First-principles data

[r²SCAN] monoclinic BeAs2 [C2/c, #15], T = 600 K: 50% thermal conductivity accumulation frequency = 59 cm⁻¹, 90% thermal conductivity accumulation frequency = 143 cm⁻¹